Computed values

1. cubic perovskite CaSnO3 [No. 221]: PBEsol min. optical phonon freq. at Γ (imag. as negative) -140.8 cm⁻¹, ⟨ε∞⟩ 4.183, long-wavelength refractive index n∞ averaged over polarisation directions 2.045, birefringence Δn (ne − no) 0.000